compound; symmetry; case; method; remark; ΔEf relative to the most stable Cl site (Al-rich limit set by E_f = 0 for a native defect) [eV]; ΔEf relative to the most stable Cl site (Zr-rich limit set by E_f = 0 for a native defect) [eV]; formation energy relative to the most stable Cl site, at the midpoint of the chemical potential range [eV]
cubic Al₃Zr; Pm3̄m, No. 221; Cl at an interstitial site; RPBE; not checked against measurements; 3.29; 2.40; 2.73